compound	symmetry	method	cell volume per atom [Å3/atom]
La2C2Cl	C2/c	r2SCAN	21.1